First-principles data

When a neutral Se-on-Te antisite (site 5 of 6) in WMo3Se2Te6 (space group P3m1) (36-atom cell, from the pure elements) is calculated with GGA-PBE (remark: doubtful: it includes the strain energy of another functional's geometry), the defect formation energy is -0.93 eV.
We ran GGA-PBE on neutral Ti_Hf in rhombohedral HfTiCO (space group R3m, rhombohedral) (vs. pure elements, 28 atoms/cell) (remark: doubtful: it includes the strain energy of another functional's geometry) and found that its defect formation energy is 0.08 eV.
When a neutral W interstitial in W2S3Se (space group P3m1) (under +1% of biaxial strain in the (0001) plane, 24-atom cell, from the pure elements) is calculated with PBE+D3(BJ) (remark: doubtful: the cells may differ in a second way, such as a distortion that only some of them made, so their differences needn't come from the stated change), the defect formation energy is 4.03 eV.
When neutral Mg_Na in monoclinic NaMgBO₃ (space group C2/c, monoclinic) (vs. pure elements, 36 atoms/cell) is calculated with SevenNet-l3i5 (machine-learned potential), the defect formation energy is 0.64 eV.
We ran GGA-PBEsol on neutral v_Au in fluorite-type AuGa₂ (24-atom supercell, Ga-rich conditions) and found that its defect formation energy is 0.83 eV.
When a neutral Se-on-Sb antisite (site 2 of 4) in Sb6SeTe8 (space group Cm) (30-atom cell, from the pure elements) is calculated with PBE+D3(BJ), the defect formation energy is 1.00 eV.
We ran SevenNet-l3i5 (machine-learned potential) on a neutral N-on-Ga antisite in wurtzite GaN (space group P63mc) (36-atom cell, Ga-rich) and found that its defect formation energy is 7.75 eV.
When neutral Oᵢ in rhombohedral CdBe₄S₃Se₂ (space group R3m, rhombohedral) (vs. pure elements, 40 atoms/cell) is calculated with r2SCAN+D3(BJ)-ATM, the defect formation energy is -0.22 eV.
We ran SevenNet-l3i5 (machine-learned potential) on neutral Hᵢ in CsCl-type LiHg (32-atom supercell, Hg-rich conditions) and found that its defect formation energy is 0.32 eV.
We ran GGA-PBEsol on a neutral Nb interstitial in YGe2NbO8 (space group I-4) (24-atom cell, from the pure elements) and found that its defect formation energy is 3.33 eV.
When neutral v_Ni in tetragonal HfCoNiSi₂ (space group I4̄m2, tetragonal) (vs. pure elements, 25 atoms/cell) is calculated with SevenNet-l3i5 (machine-learned potential), the defect formation energy is 1.38 eV.
When neutral Clᵢ in cubic ordered AgBr₀.₇₅Cl₀.₂₅ (space group Pm3̄m, cubic) (vs. pure elements, 32 atoms/cell) is calculated with r²SCAN, the defect formation energy is 0.67 eV.
When a neutral Y-on-In antisite in Y3InC (space group Pm-3m) (35-atom cell, from the pure elements) is calculated with GGA-PBEsol, the defect formation energy is 3.80 eV.
We ran r²SCAN on neutral Oᵢ in monoclinic ordered Zr₀.₅Ti₀.₅H₂ (space group C2/m, monoclinic) (vs. pure elements, 24 atoms/cell) and found that its defect formation energy is -3.07 eV.
When a neutral H interstitial in SnGe4STe4 (space group P1) (30-atom cell, from the pure elements) is calculated with LDA (remark: doubtful: it includes the strain energy of another functional's geometry), the defect formation energy is 0.76 eV.
When neutral C_Ge (site 2 of 2) in trigonal Si₃CGe₂ (space group P3m1, trigonal) (vs. pure elements, 24 atoms/cell) is calculated with GGA-PBE (remark: doubtful: it includes the strain energy of another functional's geometry), the defect formation energy is 0.08 eV.